## Co3B2 [No. 74]
r²SCAN results
remark: doubtful: it includes the strain energy of another functional's geometry
formation energy: 0.08 eV/atom